Computed values

* C₃H₆Cl₆Si₃ (space group P1̄, #2), at 2 GPa: rVV10 hole effective mass (harmonic mean over directions) 2.780 m_0
* TiMnO₄ (space group P2₁/c, #14), +2% biaxial strain in the (001) plane: r²SCAN hole effective mass (harmonic mean over directions) 2.440 m_0, highest spin magnetic moment among all atomic sites 2.762 μB, ΔE vs. the undeformed cell 9.661 meV per atom, mean in-plane stress (negative in compression) 8.031 GPa
* SnC (space group P3m1): r²SCAN+D3(BJ) hole effective mass (harmonic mean over directions) 0.242 m_0
* Ba₄Bi₂S (space group I4/mmm, #139), at 4.5 GPa: SG4 (remark: doubtful: the gap is so narrow that the bands may be inverted) hole effective mass (harmonic mean over directions) 0.394 m_0
* PbZrO₃ (space group P2₁/m, #11), -1.2% uniaxial strain along [010]: PBEsol (remark: doubtful) hole effective mass (harmonic mean over directions) 1.632 m_0
* C₈H₃₂N₄O₁₆P₄ (space group I4̄, #82), at 2 GPa: r²SCAN+D3(BJ) (remark: doubtful) hole effective mass (harmonic mean over directions) 6.872 m_0
* C₁₆H₁₁IO (space group P1, #1): rVV10 hole effective mass (harmonic mean over directions) 1.999 m_0
* CdSnO₃ (space group R3̄c, #167): r²SCAN hole effective mass (harmonic mean over directions) 2.125 m_0, median photon energy hν for optical transitions 8.627 eV
* C8H7BrO2 (space group P-1), +1% biaxial strain in the (001) plane: HSE06+D3(BJ) (remark: doubtful) hole effective mass (harmonic mean over directions) 3.413 m_0
* KLiNb₂O₆ (space group Amm2, #38): MS0 hole effective mass (harmonic mean over directions) 1.602 m_0
* Mg₂SnGeP₄ (space group I4̄, #82): r²SCAN hole effective mass (harmonic mean over directions) 0.337 m_0, arithmetic mean of the Voigt and Reuss shear moduli 32.52 GPa, Hill Young's modulus E_H 84.06 GPa, elastic constant C11 99.62 GPa, elastic constant C12 50.42 GPa
* BaCu₂O₂ (space group I4₁/amd, #141), +2% uniaxial strain along [100]: PBEsol hole effective mass (harmonic mean over directions) 0.843 m_0, ΔE vs. the undeformed cell 1.291 meV per atom, applied uniaxial stress (σ > 0 for tension) 1.431 GPa
* Cs₂YScTe₄ (space group P3̄m1, #164): rSCAN hole effective mass (harmonic mean over directions) 0.418 m_0
* Ga₄Al₂N₅P (space group Cm, #8): r²SCAN (remark: doubtful) hole effective mass (harmonic mean over directions) 0.442 m_0
* C₂H₆IAs (space group Pbca, #61): r²SCAN+D3(BJ) (remark: doubtful) hole effective mass (harmonic mean over directions) 4.285 m_0
* Na₄HgP₂ (space group R3̄m, #166), -0.75% uniaxial strain along [0001]: r²SCAN hole effective mass (harmonic mean over directions) 0.828 m_0, ΔE vs. the undeformed cell 0.108 meV per atom, applied uniaxial stress (σ > 0 for tension) -0.712 GPa
* LiAgAuTaTe₄ (space group P222, #16): r²SCAN (remark: doubtful) hole effective mass (harmonic mean over directions) 0.527 m_0
* KScSe₂ (space group P3m1, #156): PBEsol+U (remark: doubtful) hole effective mass (harmonic mean over directions) 0.429 m_0
* Mg2PbCl6 (space group P-31m), +3% biaxial strain in the (0001) plane, other dimensions held: TM (remark: doubtful) hole effective mass (harmonic mean over directions) 1.187 m_0
* Cu2N2C2SO (space group Pm): TASK (remark: doubtful) hole effective mass (harmonic mean over directions) 1.107 m_0
* GeSi13 (space group Cm), +1.6% uniaxial strain along [010], other dimensions held: PBEsol hole effective mass (harmonic mean over directions) 0.224 m_0, ΔE vs. the undeformed cell 2.839 meV per atom, applied uniaxial stress (σ > 0 for tension) 2.785 GPa
* Ga₇AlTe₂Se₆ (space group P3m1, #156), -2% uniaxial strain along [1-100]: r²SCAN+D3(BJ) hole effective mass (harmonic mean over directions) 0.288 m_0, ΔE vs. the undeformed cell 2.996 meV per atom, applied uniaxial stress (σ > 0 for tension) -1.849 GPa
* In₄Al₂PAs₅ (space group P3m1, #156): r²SCAN hole effective mass (harmonic mean over directions) 0.175 m_0, arithmetic mean of the Voigt and Reuss shear moduli 33.47 GPa, Hill Young's modulus E_H 85.67 GPa, elastic constant C11 112.7 GPa, elastic constant C12 45.64 GPa
* Cs₂InSb (space group P2₁/m, #11), -1% uniaxial strain along [010]: revTPSS hole effective mass (harmonic mean over directions) 1.190 m_0
* C₄H₆N₄O₃S₂ (space group P1̄, #2): HSE06+D3(BJ) (remark: doubtful) hole effective mass (harmonic mean over directions) 6.925 m_0
* ZrPt₂S₆ (space group C2/m, #12): r²SCAN+D3(BJ) hole effective mass (harmonic mean over directions) 1.870 m_0
* Nb₂MoO₈ (space group Cmm2, #35), on the lattice of V2MoO8: v2-sregTM hole effective mass (harmonic mean over directions) 2.197 m_0, median photon energy hν for optical transitions 6.231 eV
* Zn₄S₂SeTe (space group P3m1, #156), +2% uniaxial strain along [0001], other dimensions held: r²SCAN hole effective mass (harmonic mean over directions) 0.318 m_0, ΔE vs. the undeformed cell 3.439 meV per atom, applied uniaxial stress (σ > 0 for tension) 2.527 GPa
* ZnO (space group P3m1, #156), +3.6% biaxial strain in the (0001) plane, other dimensions held: BLYP hole effective mass (harmonic mean over directions) 0.462 m_0, ΔE vs. the undeformed cell 31.10 meV per atom, mean in-plane stress (negative in compression) 9.983 GPa [experiment: unstrained ZnO (P63mc): hole mass = 0.59 m_e (overall value)]
* KH₂PO₃S (space group Cm, #8), +3% biaxial strain in the (001) plane: vdW-DF (remark: doubtful) hole effective mass (harmonic mean over directions) 7.944 m_0
* C₆H₉BrN₂Se₂ (space group C2/c, #15): TASK (remark: doubtful) hole effective mass (harmonic mean over directions) 3.623 m_0
* Se₂S (space group P2₁, #4), -3.6% biaxial strain in the (001) plane: r²SCAN+D3(BJ) (remark: doubtful: it relaxed to a cell whose proportions differ from the given one's by over 8%) hole effective mass (harmonic mean over directions) 0.804 m_0, ΔE vs. the undeformed cell 6.207 meV per atom, mean in-plane stress (negative in compression) -1.051 GPa